Computed values

Formula & Symmetry & Case & Functional & Remark & Result \\
\hline
GdNSn & P4/nmm & under 1 GPa pressure & WC & - & near-Fermi-level density of states (DOS, window half-width ≈ 0.2 eV) 0.481 states/eV per atom; spin polarization near the Fermi level 18.69 %; maximum atom-resolved spin moment 6.794 μ_B \\
rhombohedral antimony & R$\bar{3}$m & +1% biaxial strain in (11$\bar{2}$0), no Poisson relaxation & r²SCAN+D3(BJ)-ATM & doubtful: the k-mesh, or the interpolation on it, may be too coarse & near-Fermi-level density of states (DOS, window half-width ≈ 0.2 eV) 0.051 states/eV per atom \\